MgTlO6I [P312]
functional: HLE17
remark: doubtful
directionally averaged hole effective mass (harmonic mean): 4.659 m0

W3Co [Pm-3n]
functional: TM
electronic density of states near the Fermi level (within about 0.2 eV): 1.069 states/eV per atom
spin polarisation in the vicinity of the Fermi level: -25.41 %
maximum atom-resolved spin moment: 1.136 μB

Cs2Mg2SnTe4 [C2/m, no. 12]
functional: r²SCAN
me*: 0.45 m0

LaPtGe [I41md]
functional: revTPSS
electronic density of states near the Fermi level (within about 0.2 eV): 0.636 states/eV per atom

LaPdCu2 [R3m, no. 160]
functional: GGA-PBEsol
bulk modulus B: 89 GPa

Ba2BeN2 [I4/mmm, no. 139], -1.5% strain applied along the [100] axis
functional: GW (G0W0@PBE)
theoretical minimum direct band gap: 1.661 eV

Ge3Sn2C3 [Fmm2, no. 42]
functional: HSE
formation energy: 0.70 eV/atom

TaTe2H [R3m, no. 160]
functional: rev-vdW-DF2
Voigt–Reuss–Hill shear modulus: 29.26 GPa
E_Hill: 71.42 GPa
elastic tensor component C11: 153.8 GPa
elastic tensor component C12: 38.81 GPa
elastic tensor component C13: 11.32 GPa

palladium, +3.6% strain applied along the [110] axis
functional: GGA-PBEsol
intrinsic resistivity at 300 K: 8.0 μΩ cm
measured: unstrained Pd (Fm-3m): resistivity 10.8 μΩ cm (bulk value)

Cs2KIrH6 [Fm-3m, no. 225]
functional: DD-RSH-CAM
theoretical band gap Eg: 5.77 eV

HgSnGaF6 [P3]
functional: HSE
electronic density of states near the Fermi level (within about 0.2 eV): 0.295 states/eV per atom

HfNb3Sn2 [Amm2, no. 38]
functional: GGA-PBEsol
remark: doubtful: it relaxed to a cell whose proportions differ from the given one's by over 8%
bulk modulus B: 153 GPa